Computed values

Tl2O6BrCl [R3m]; MACE-MPA-0 (machine-learned potential); atomic volume 20.0 Å³/atom
Al7N3Sb2As2 [P1]; DFT-PBEsol; atomic volume 17.3 Å³/atom
LiHg2TlTe4 [Ama2]; PET-OMAD-S (machine-learned potential); atomic volume 33.8 Å³/atom
GeSe2 [I-42d], 2 GPa; DFT-r2SCAN; atomic volume 25.7 Å³/atom
Pt2Cu3Al5 [P4/mmm], uniaxially strained by +2.4% along [110]; DFT-PBEsol; atomic volume 13.7 Å³/atom
Rb3KCa2Pb2 [Pm]; DFT-PBEsol; atomic volume 49.4 Å³/atom
TiNbPd8 [P4/m], 6 GPa; DFT-PBEsol; atomic volume 14.4 Å³/atom
Ta11Mo [Cmmm]; N12; atomic volume 17.5 Å³/atom
Pt4CuZn3 [I4/mmm]; DFT-PBEsol; atomic volume 13.8 Å³/atom
ScSb2 [P4/nmm]; MACE-MPA-0 (machine-learned potential); atomic volume 25.2 Å³/atom
Hf4MnRu [Pmmn]; PET-OMat-S (machine-learned potential); atomic volume 18.4 Å³/atom
V2MoZrN4 [P-6m2]; DFT-PBEsol; atomic volume 9.7 Å³/atom